DFT results

atom of chlorine bound to the aluminum-terminated (110) face of Al3Ta already covered with 4.3 iodine atoms per square nanometer, 1.4 nm² of surface per periodic cell
functional: optB88-vdW//rev-vdW-DF2
remark: the same calculation in rev-vdW-DF2 missed its lab check on clean surfaces
energy of adsorption (negative = exothermic): -3.21 eV
change in adsorbate binding energy from the clean surface (positive = weakened, negative = strengthened): 0.68 eV

bare Si(111), with adatoms and rest atoms (2×2), one impact of a neutral 50 eV Ar atom, incident along the normal, on a line that passes 1.28 Å from Si 1.3 Å below the top and 1.35 Å from Si 1.8 Å below the top, slab at 0 K, depths below the host's highest atom, negative above it
functional: r2SCAN molecular dynamics
remark: one trajectory, not a mean
projectile depth at 0.8 fs: -2.27 Å
projectile depth at 5 fs: -1.62 Å
projectile depth at 9.2 fs: -0.97 Å
projectile depth at 13.5 fs: -0.32 Å
projectile depth at 17.9 fs: 0.32 Å
projectile depth at 20.9 fs: 0.70 Å